Simulation summary

The reaction SnCl2(g) → SnCl2* (addition to dangling bonds; the Sn atom bridges the two sites) at the two atoms of one dimer (bare Ge and bare Ge) on otherwise Cl-terminated Ge(001)-(2×1) (2.56 nm² cell) was studied in r²SCAN+rVV10, where its length of the new Sn-Ge bond in the product (shorter of two) equals 2.69 Å and its length of the new Sn-Ge bond in the product (longer of two) equals 2.70 Å.